Within r²SCAN, GaNbO4 in P21212 (on the lattice of AlNbO4) is found to have an average nearest-neighbor distance ⟨d_NN⟩ of 1.920 Å and an average Ga-site bond length (6 nearest neighbors) of 1.969 Å.
BaY2O4 in Cmcm (on the lattice of BaLa2O4) was studied in HSE06, where its average nearest-neighbor distance ⟨d_NN⟩ equals 2.388 Å and its average Y-site bond length (6 nearest neighbors) equals 2.409 Å.